{"formula": "La₄GeBiN", "sg": "#63", "xc": "r2SCAN+rVV10", "elastic constant (C11) [GPa]": 111, "elastic constant (C12) [GPa]": 51.5, "elastic constant (C13) [GPa]": 29.9, "elastic constant (C22) [GPa]": 97.0, "elastic constant (C23) [GPa]": 45.2, "elastic constant (C33) [GPa]": 115}
{"formula": "stannite-type Cu₂CdGeTe₄", "xc": "r2SCAN+rVV10", "elastic constant (C11) [GPa]": 74.1, "elastic constant (C12) [GPa]": 45.3, "elastic constant (C13) [GPa]": 45.0, "elastic constant (C33) [GPa]": 70.9, "elastic constant (C44) [GPa]": 30.8, "elastic constant (C66) [GPa]": 31.9}
{"formula": "HfTi₂S", "sg": "#63", "xc": "r2SCAN meta-GGA", "elastic constant (C44) [GPa]": 82.9, "elastic constant (C55) [GPa]": 107, "elastic constant (C66) [GPa]": 96.2}
{"formula": "Ti₂FeB₂", "sg": "#127", "xc": "r2SCAN meta-GGA", "elastic constant (C11) [GPa]": 471, "elastic constant (C12) [GPa]": 100, "elastic constant (C13) [GPa]": 120, "elastic constant (C33) [GPa]": 392, "elastic constant (C44) [GPa]": 217, "elastic constant (C66) [GPa]": 203}
{"formula": "Y₄IrSe₃", "sg": "#65", "xc": "r2SCAN meta-GGA", "elastic constant (C11) [GPa]": 112, "elastic constant (C12) [GPa]": 33.9, "elastic constant (C13) [GPa]": 65.6, "elastic constant (C22) [GPa]": 142, "elastic constant (C23) [GPa]": 31.3, "elastic constant (C33) [GPa]": 128}
{"formula": "Ca₃Cr₃N₅", "sg": "#2", "xc": "r2SCAN meta-GGA", "elastic constant (C45) [GPa]": 3.6, "elastic constant (C46) [GPa]": -15.1, "elastic constant (C56) [GPa]": -8.8}
{"formula": "Pb₂As₃O₆Br", "sg": "#11", "xc": "r2SCAN meta-GGA", "elastic constant (C46) [GPa]": -2.1}
{"formula": "In₂CrF₆", "sg": "#2", "xc": "r2SCAN+U", "elastic constant (C11) [GPa]": 63.0, "elastic constant (C12) [GPa]": 33.4, "elastic constant (C13) [GPa]": 25.7, "elastic constant (C22) [GPa]": 61.0, "elastic constant (C23) [GPa]": 14.1, "elastic constant (C33) [GPa]": 50.6}